Compound; Symmetry; Case; Theory; Remark; Result; experiment
SrHfCu₄Al₂; P6̄m2; -; r2SCAN-L; -; electronic DOS in a window of about ±0.4 eV centered on the Fermi energy 0.464 states/eV per atom; -
Nb3B2; P4/mbm; (101) surface, 8.7 Å film; HSE; -; calculated electronic band gap 0.00 eV; bulk Nb3B2 (P4/mbm): band gap 0 eV (metallic, no gap)
ramsdellite TiO₂; Pnma; lutetium at the titanium position (Lu_Ti), 1 in every 8 substituted; GGA-PBEsol; doubtful: the moment doesn't fit the electron count, so bands are partly filled on this k-mesh; "calculated largest energy gap near the Fermi level 2.534 eV; calculated E_gap (HOMO-LUMO) 0.000 eV"; undoped TiO2 (phase not stated): band gap 3.2 eV (bulk)
Ga5N4As; R3m; C substituting for N (site 2 of 4), 1 in 16; LDA; -; electronic DOS in a window of about ±0.4 eV centered on the Fermi energy 0.070 states/eV per atom; -
TiPtSe₄; C2/m; two-dimensional (2D) nanosheet, thickness 1 layer; optB88-vdW; -; cleavage energy E_cl 0.41 J/m2; -
WSi₂O₆; C2/c; iron at the tungsten position (Fe_W), 1 in every 4 substituted; OFR2; doubtful; calculated largest energy gap near the Fermi level 0.734 eV; -
GeSi₇; Pmma; neutral germanium-on-silicon antisite (Ge_Si) (site 2 of 5), silicon-rich, 32 atoms/cell; PET-MAD-S 1.6 (machine-learned potential); -; defect formation energy 0.00 eV; -
Ca₃Mg₂Ga; C2/m; -; LDA; -; electronic DOS in a window of about ±0.4 eV centered on the Fermi energy 0.707 states/eV per atom; -
ZrPdGe; Pnma; -; GGA-PBEsol; -; B_0 167 GPa; -
CaAuAs; P6̄m2; -; BEEF-vdW; -; "electronic DOS in a window of about ±0.2 eV centered on the Fermi energy 0.261 states/eV per atom; average Fermi velocity 4.269 10⁵ m/s"; -
LiSc₂NbO₆; R3; molybdenum at the niobium position (Mo_Nb), 1 in every 4 substituted; BEEF-vdW; -; net spin magnetization integrated over the cell 0.998 Bohr magnetons; -
(110) BaCrO₄ surface; I4₁/amd; 8.3 Å thin film; GGA-PBEsol; -; surface formation energy 0.35 J/m2; -